Ni_4 on monolayer h-BN, non-reacted adsorption configuration | rev-vdW-DF2 (remark: the same calculation in r2SCAN+rVV10 missed its lab check) | energy of the heaped or upright form less the flat-lying form -1.38 eV
5-atom Sb nucleus on H-terminated Si(111) (1 H per top Si), non-reacted adsorption configuration | r2SCAN+rVV10 (remark: this method missed its lab check; rests on an intact structure that is metastable against reacting with the surface) | energy of the heaped or upright form less the flat-lying form -0.97 eV
indium cluster (n = 6) on a bare monoclinic-phase HfO2(-111) substrate, non-reacted adsorption configuration | HSE06+D3(BJ)//r2SCAN+rVV10 (remark: the same calculation in r2SCAN+rVV10 missed its lab check; a larger cell may hold a lower, longer shape; the program warned about an electronic state; the flat form isn't level) | energy of the heaped or upright form less the flat-lying form 0.16 eV
adsorbed silver cluster of 4 atoms on clean MgO(100), non-reacted adsorption configuration | r2SCAN+rVV10 (remark: this method missed its lab check) | energy of the heaped or upright form less the flat-lying form 0.00 eV
cluster of 6 platinum atoms on the ruthenium (0001) surface with a quarter monolayer of oxygen ordered (2×2) in hcp hollow sites, non-reacted adsorption configuration | PBEsol (remark: the same calculation in r2SCAN+rVV10 missed its lab check; a larger cell may hold a lower, longer shape; rests on an intact structure that is metastable against reacting with the surface) | energy of the heaped or upright form less the flat-lying form 0.61 eV
Mo6/Cu(100), non-reacted adsorption configuration | r2SCAN+rVV10 (remark: this method missed its lab check) | energy of the heaped or upright form less the flat-lying form 1.26 eV
3-atom Pt cluster on TiN(111) capped by 1 ML NH occupying the N sites of the following layer, non-reacted adsorption configuration | PBEsol (remark: the same calculation in r2SCAN+rVV10 missed its lab check; rests on an intact structure that is metastable against reacting with the surface; an idealized termination) | energy of the heaped or upright form less the flat-lying form -1.06 eV
adsorbed rhodium cluster of 2 atoms on single-layer MoTe2, non-reacted adsorption configuration | rev-vdW-DF2 (remark: the same calculation in r2SCAN+rVV10 missed its lab check; an atom lies within the surface; a much lower form may have been missed) | energy of the heaped or upright form less the flat-lying form -1.43 eV
adsorbed platinum cluster of 6 atoms on clean AlN(10-10), non-reacted adsorption configuration | r2SCAN+rVV10 (remark: this method missed its lab check; a larger cell may hold a lower, longer shape) | energy of the heaped or upright form less the flat-lying form 0.13 eV
a 4-atom W cluster on hydroxylated α-Al2O3(0001), with 15.3 bridging OH per nm², unreacted with the surface | rev-vdW-DF2 (remark: the same calculation in r2SCAN+rVV10 missed its lab check; may include a change of the surface itself; rests on an intact structure that is metastable against reacting with the surface; the flat form isn't level) | energy of the heaped or upright form less the flat-lying form -0.59 eV
Pt_5 on bare β-Mo2N-type tetragonal W2N(001), non-reacted adsorption configuration | r2SCAN+rVV10 (remark: this method missed its lab check; rests on an intact structure that is metastable against reacting with the surface; the program warned about an electronic state; the slab's magnetism may be an artefact; the surface is metastable, as it has a lower form) | energy of the heaped or upright form less the flat-lying form 2.66 eV
a 2-atom Ag cluster on bare Ge(100), with buckled dimers (p(2×2)), unreacted with the surface | HSE06+D3(BJ)//r2SCAN+rVV10 (remark: the same calculation in r2SCAN+rVV10 missed its lab check; an atom lies within the surface) | energy of the heaped or upright form less the flat-lying form 0.63 eV
Ir 5-atom cluster on α-cristobalite SiO2(101) with 4.9 F per square nanometre, non-reacted adsorption configuration | rev-vdW-DF2 (remark: the same calculation in r2SCAN+rVV10 missed its lab check; a lower flat form between the capping groups may have been missed; the flat form may be barely stable, or a saddle; the flat form isn't level) | energy of the heaped or upright form less the flat-lying form -1.05 eV
a 5-atom Mo cluster on bare RuO2(110), unreacted with the surface | r2SCAN+rVV10 (remark: this method missed its lab check; a larger cell may hold a lower, longer shape; rests on an intact structure that is metastable against reacting with the surface; the slab's magnetism may be an artefact) | energy of the heaped or upright form less the flat-lying form -0.48 eV
a 5-atom W cluster on bare WC(0001), ending in W, unreacted with the surface | RPBE (remark: the same calculation in r2SCAN+rVV10 missed its lab check) | energy of the heaped or upright form less the flat-lying form 0.84 eV
cluster of 2 iridium atoms on the otherwise adsorbate-free (110) face of rutile TiO2, non-reacted adsorption configuration | r2SCAN+rVV10 (remark: this method missed its lab check; depends on the slab's thickness) | energy of the heaped or upright form less the flat-lying form 1.41 eV
Ir2/Mo(110), non-reacted adsorption configuration | PBEsol (remark: the same calculation in r2SCAN+rVV10 missed its lab check) | energy of the heaped or upright form less the flat-lying form 4.59 eV
adsorbed ruthenium cluster of 2 atoms on clean TiC(100), non-reacted adsorption configuration | PBEsol (remark: the same calculation in r2SCAN+rVV10 missed its lab check) | energy of the heaped or upright form less the flat-lying form 3.60 eV
adsorbed aluminum cluster of 6 atoms on single-layer WSe2, non-reacted adsorption configuration | rev-vdW-DF2 (remark: the same calculation in r2SCAN+rVV10 missed its lab check; the program warned about an electronic state; the flat form isn't level) | energy of the heaped or upright form less the flat-lying form -0.81 eV
adsorbed platinum cluster of 5 atoms on clean ZrN(100), non-reacted adsorption configuration | RPBE (remark: the same calculation in r2SCAN+rVV10 missed its lab check; a larger cell may hold a lower, longer shape) | energy of the heaped or upright form less the flat-lying form 0.96 eV
Sn5/W(110), non-reacted adsorption configuration | r2SCAN+rVV10 (remark: this method missed its lab check) | energy of the heaped or upright form less the flat-lying form 1.41 eV
Ta4/Al(111), non-reacted adsorption configuration | r2SCAN+rVV10 (remark: this method missed its lab check; rests on an intact structure that is metastable against reacting with the surface) | energy of the heaped or upright form less the flat-lying form 0.90 eV
supported cluster of 4 molybdenum atoms on bare β-Mo2N(001), non-reacted adsorption configuration | r2SCAN+rVV10 (remark: this method missed its lab check; the slab's magnetism may be an artefact) | energy of the heaped or upright form less the flat-lying form 1.80 eV
Bi_6 on clean distorted-cubic TaN(100), non-reacted adsorption configuration | r2SCAN+rVV10 (remark: this method missed its lab check; a larger cell may hold a lower, longer shape; the slab's magnetism may be an artefact; a soft, vacancy-free slab, unlike the real crystal) | energy of the heaped or upright form less the flat-lying form 0.95 eV